DFT results

cubic Hf<sub>3</sub>MnO (space group #221)
functional: AM05
remark: without LO-TO splitting
highest-frequency Γ mode without LO–TO splitting: 561 cm⁻¹

rhombohedral Lu<sub>6</sub>CoO<sub>12</sub> (space group #148)
functional: optB88-vdW
computed E<sub>gap</sub>: 0.00 eV